{"formula": "lacunar spinel GaNb4S8", "xc": "PBE0", "spin moment of Nb [μB]": 0.00}
{"formula": "C15 NbCo2", "xc": "B3LYP", "spin moment of Nb [μB]": 0.02, "spin moment of Co [μB]": 1.86}